DFT (r2SCAN) gives an additional silicon atom in the amorphous WSi2 matrix (starting positions at the largest voids, after relaxation, mean over sites) (remark: a learned potential made the glass) a net Bader charge on Si at the saddle point of the lowest-barrier jump of -0.11 e, a volume of the Bader basin of Si at the easiest hop's saddle of 15.4 Å3, a μ(Si) at the saddle point, lowest-barrier hop of 0.0 Bohr magnetons and a distance between Si and the closest neighboring atom at the saddle point of the lowest-barrier jump of 2.29 Å.
DFT (r2SCAN) predicts that substitutional Si on the Pt site at the (111) intrinsic stacking fault in cubic Pt (Fm-3m) has a Bader charge on Si at the site closest to the fault plane of 1.11 e, a d_min(Si–X) at the site nearest the fault plane, X = any neighboring atom of 2.638 Å, a silicon Bader net charge away from the fault (bulk-like site) of 1.07 e, a shortest interatomic distance to Si at a site far from the fault of 2.717 Å and a relaxation volume far from the fault of -2.9 Å3.
DFT (r2SCAN) gives Zr on Si's site next to interstitial Li in α-quartz SiO2 (P3221) (charge +1) a Bader charge of one Si atom 3.8 Å from the defect center of 3.22 e, a Bader charge of one Si atom 4.0 Å from the defect center of 3.22 e, a Si Bader charge averaged over 2 atoms located 4.1 Å from the center of the defect of 3.23 e, a Bader charge of one O atom 4.2 Å from the defect center of -1.62 e and a Bader charge of one O atom 5.1 Å from the defect center of -1.61 e.
r2SCAN on r2SCAN+rVV10 geometries predicts that a Si atom (in Br3Si; bonded to 3 Br, and to 3 O and Al of the surface) of reacted SiBr4 (split into Br3Si (on Al and O) and Br (on Al)) on clean α-Al2O3(0001) surface (adsorbed at a surface density of 0.73 × 10¹⁴ per cm²) (remark: other products may be lower) has a Bader charge on Si in the ground state of 2.82 e, a net Bader charge of the core-ionized silicon atom, core-hole charge included of 2.32 e and an increase in the adsorbate's Bader electron population with the core hole (an overestimate of the charge transfer) of 0.55.
r2SCAN on r2SCAN+rVV10 geometries predicts that a surface Si atom (bonded to F and 2 Si, and to F of the adsorbate; 1.4 Å below the adsorbate-free surface's top heavy atom; one of 2 alike) beside reacted F2 (split into 2 × F (on Si)) on (2×1)-reconstructed Si(100) surface with each dimer atom capped by one F (adsorbed at a surface density of 0.85 × 10¹⁴ per cm²) (remark: other products may be lower) has a Bader charge on Si in the ground state of 1.61 e and a net Bader charge of the core-ionized silicon atom, core-hole charge included of 0.92 e.
DFT (r2SCAN) predicts that the H-vacancy pair (H(i)–V(C)) in 4H-SiC (4H polytype, charge +1, on the C site with 4 Si at 1.89 Å, atom: Si with 1 H at 1.73 Å and 3 C at 1.84 to 1.88 Å, 1.7 Å from the defect) has a ground-state Bader charge of Si of 2.56 e and a change in Si Bader charge relative to the perfect crystal of -0.17 e.
DFT (r2SCAN) gives Si solute atom at an N lattice site near the I2 SF on (0001) of hexagonal AlN (P6_3mc) (q = -1) a Bader charge on Si at the site closest to the fault plane of -2.78 e, a d_min(Si–X) at the site nearest the fault plane, X = any neighboring atom of 2.194 Å, a silicon Bader net charge away from the fault (bulk-like site) of -2.83 e and a shortest interatomic distance to Si at a site far from the fault of 2.191 Å.
r2SCAN on r2SCAN+rVV10 geometries gives a Si atom (bonded to H and 3 N) of intact adsorbed SiH(NMe2)3 on bare Ir(111) (coverage 0.98 per nm²) (remark: at best metastable, as a reacted form is lower) a Bader charge on Si in the ground state of 2.94 e, a net Bader charge of the core-ionized silicon atom, core-hole charge included of 2.57 e and an increase in the adsorbate's Bader electron population with the core hole (an overestimate of the charge transfer) of 0.59.
r2SCAN on r2SCAN+rVV10 geometries predicts that a Si atom (bonded to C and 3 Cl) of intact adsorbed Si(nPr)Cl3 on clean Ru(0001) (adsorbed at a surface density of 0.99 × 10¹⁴ per cm²) (remark: at best metastable, as a reacted form is lower) has a Bader charge on Si in the ground state of 2.80 e, a net Bader charge of the core-ionized silicon atom, core-hole charge included of 1.81 e and an increase in the adsorbate's Bader electron population with the core hole (an overestimate of the charge transfer) of 0.74.
DFT (r2SCAN) predicts that a silicon–oxygen divacancy (V(Si)–V(O)) in sinoite (Si2N2O) (charge -2, atom: Si with 3 N at 1.62 to 1.77 Å and 1 O at 1.67 Å, 3.0 Å from the defect) (remark: the vacancy's electrons may be shared out unevenly) has a ground-state Bader charge of Si of 3.11 e and a change in Si Bader charge relative to the perfect crystal of -0.02 e.
r2SCAN on r2SCAN+rVV10 geometries gives a Si atom (in Cl4Si2; bonded to 3 Cl and Si) of the adsorbed product of the step O-H* + O-Si(SiCl3)Cl2* → (O)2Si(SiCl3)Cl* + HCl (earlier: Si2Cl6 binds at O-H and loses Cl as HCl; SiCl3 = trichlorosilyl) on amorphous InGaZnO4 surface with OH at an areal density of 6.9 nm⁻² (adsorbed at a surface density of 0.86 × 10¹⁴ per cm²) (remark: one small patch, and a learned potential made the glass; the surface is metastable, as it has a lower form; the product may have lower forms) a Bader charge on Si in the ground state of 1.95 e, a net Bader charge of the core-ionized silicon atom, core-hole charge included of 1.34 e and an increase in the adsorbate's Bader electron population with the core hole (an overestimate of the charge transfer) of 0.15.
r2SCAN on r2SCAN+rVV10 geometries predicts that a surface Si atom (bonded to 2 Si and 3 Ti, and to O and C of the adsorbate; level with the adsorbate-free surface's top heavy atom) beside intact adsorbed CoCp(CO)2 on bare TiSi2 (001) substrate (C54 phase) (adsorbed at a surface density of 0.64 × 10¹⁴ per cm²) (remark: the thin slab distorts; the surface is metastable, as it has a lower form; at best metastable, as a reacted form is lower; a bond of the surface opens) has a Bader charge on Si in the ground state of 0.43 e and a net Bader charge of the core-ionized silicon atom, core-hole charge included of -0.14 e.
r2SCAN on r2SCAN+rVV10 geometries gives a Si atom (in Cl2HSi; bonded to H and 2 Cl, and to 3 Cu of the surface) of reacted SiHCl3 (split into Cl2HSi (on Cu) and Cl (on Cu)) on clean Cu(111) (adsorbed at a surface density of 1.14 × 10¹⁴ per cm²) (remark: other products may be lower) a Bader charge on Si in the ground state of 1.91 e, a net Bader charge of the core-ionized silicon atom, core-hole charge included of 1.06 e and an increase in the adsorbate's Bader electron population with the core hole (an overestimate of the charge transfer) of 1.03.
r2SCAN on r2SCAN+rVV10 geometries predicts that a Si atom (in I2Si; bonded to 2 I, and to 2 Si of the surface) of reacted SiI4 (split into I2Si (on Ni and Si) and 2 × I (on Ni and Si)) on pristine (010) facet of Pnma NiSi (smallest lattice constant b) (adsorbed at a surface density of 0.89 × 10¹⁴ per cm²) (remark: the thin slab distorts; the surface is metastable, as it has a lower form; other products may be lower) has a Bader charge on Si in the ground state of 0.39 e, a net Bader charge of the core-ionized silicon atom, core-hole charge included of -0.55 e and an increase in the adsorbate's Bader electron population with the core hole (an overestimate of the charge transfer) of 1.48.
r2SCAN on r2SCAN+rVV10 geometries predicts that a surface Si atom (bonded to 3 Co and 3 Si; level with the surface's top heavy atom; one of 9 alike) of CoSi2(111) (bare, Si-Co-Si termination) has a Bader charge on Si in the ground state of 0.45 e and a net Bader charge of the core-ionized silicon atom, core-hole charge included of -0.36 e.
r2SCAN on r2SCAN+rVV10 geometries gives a Si atom (in SiH3; bonded to 3 H, and to 2 Ta of the surface; one of 2 alike) of reacted Si2H6 (split into 2 × SiH3 (on Ta)) on structurally distorted (100)-oriented cubic TaN with a bare surface (adsorbed at a surface density of 0.65 × 10¹⁴ per cm²) (remark: the thin slab distorts; the surface is metastable, as it has a lower form; other products may be lower) a Bader charge on Si in the ground state of 1.53 e, a net Bader charge of the core-ionized silicon atom, core-hole charge included of 0.80 e and an increase in the adsorbate's Bader electron population with the core hole (an overestimate of the charge transfer) of 0.80.
DFT (r2SCAN) predicts that an oxygen divacancy (V(O)–V(O)) in tetragonal ZrSiO4 (I4_1/amd) (q = 0) (remark: the vacancy's electrons may be shared out unevenly) has a Bader charge of one Si atom 0.9 Å from the defect center of 0.93 e, a Bader charge of one Zr atom 1.9 Å from the defect center of 2.44 e, an O Bader charge averaged over 2 atoms located 2.4 Å from the center of the defect of -1.47 e, an O Bader charge averaged over 2 atoms located 2.5 Å from the center of the defect of -1.50 e, an O Bader charge averaged over 2 atoms located 3.1 Å from the center of the defect of -1.50 e and a Zr Bader charge averaged over 2 atoms located 3.4 Å from the center of the defect of 2.60 e.
DFT (r2SCAN) gives a substitutional Si impurity at the Al site (Si(Al)) in cubic Al3Sc (Pm-3m) a Bader charge on Si of -1.60 e, a Si magnetic moment of 0.0 Bohr magnetons, a relaxation volume of -3.7 Å3, a shortest silicon-scandium distance of 2.83 Å and a shortest silicon-aluminum distance of 2.90 Å.
DFT (r2SCAN) predicts that interstitial H in HfSiO4 (I41/amd) (charge +1) has a Bader charge of one Si atom 2.5 Å from the defect center of 3.18 e, a Bader charge of one Hf atom 2.5 Å from the defect center of 2.72 e, an O Bader charge averaged over 2 atoms located 2.9 Å from the center of the defect of -1.49 e, a Hf Bader charge averaged over 2 atoms located 2.9 Å from the center of the defect of 2.73 e, a Bader charge of one O atom 3.3 Å from the defect center of -1.48 e and a Bader charge of one Si atom 3.3 Å from the defect center of 3.19 e.
DFT (r2SCAN) predicts that the O-Si pair (O(i)–Si(N)) in β-Si3N4 (P6_3/m) (defect charge -3, N site with CN = 3, host d(N–Si) = 1.73–1.74 Å) has a Bader charge of one Si atom 1.4 Å from the defect center of -0.05 e, a Bader charge on a single Si atom at 1.6 Å from the defect centre, the lower of 2 distinct values there of 2.13 e, a net Bader charge of one silicon atom located 1.6 Å from the center of the defect, for the higher-valued of 2 kinds of site there of 2.59 e, a Bader charge of one Si atom 2.0 Å from the defect center of 1.80 e, a Bader charge of one N atom 2.8 Å from the defect center of -2.31 e and a N Bader charge averaged over 3 atoms located 2.9 Å from the center of the defect of -2.29 e.
DFT (r2SCAN) predicts that vacancy-assisted Si migration in tetragonal TiAl3 (I4/mmm) (substitutional on the Al site, paired with V_Al) has a Bader charge of Si in the lowest-energy configuration of -1.87 e, a magnetic moment of the silicon atom in the minimum-energy configuration of 0.0 Bohr magnetons, a relaxation volume in the lowest-energy state of -6.5 Å3, a shortest Si-Al distance in the lowest-energy state of 2.66 Å and a shortest Si-Ti distance in the lowest-energy state of 2.80 Å.
r2SCAN on r2SCAN+rVV10 geometries gives a Si atom (bonded to 2 N and 2 C) of intact adsorbed SiMe2(NMe2)2 on bare NiAl(110) (coverage 1.08 per nm²) a Bader charge on Si in the ground state of 2.90 e.
DFT (r2SCAN) gives an additional silicon atom in the amorphous TaN matrix (starting positions at the largest voids, after relaxation, mean over sites) (remark: a learned potential made the glass) a net Bader charge on Si at the saddle point of the lowest-barrier jump of 0.74 e, a volume of the Bader basin of Si at the easiest hop's saddle of 13.0 Å3, a μ(Si) at the saddle point, lowest-barrier hop of 0.0 Bohr magnetons and a distance between Si and the closest neighboring atom at the saddle point of the lowest-barrier jump of 1.84 Å.
r2SCAN on r2SCAN+rVV10 geometries gives a Si atom (bonded to 2 H and 2 Cl) of gaseous dichlorosilane (SiH2Cl2) (isolated molecule) a Bader charge on Si in the ground state of 2.77 e and a net Bader charge of the core-ionized silicon atom, core-hole charge included of 2.06 e.